Al<sub>2</sub>Si<sub>2</sub>O<sub>9</sub>H<sub>4</sub> (Cc, monoclinic) was studied in r²SCAN+rVV10, where its single-crystal elastic constant C11 equals 160 GPa, its single-crystal elastic constant C12 equals 33.7 GPa, its single-crystal elastic constant C13 equals 9.4 GPa, its single-crystal elastic constant C22 equals 151 GPa, its single-crystal elastic constant C23 equals -0.6 GPa and its single-crystal elastic constant C33 equals 87.3 GPa.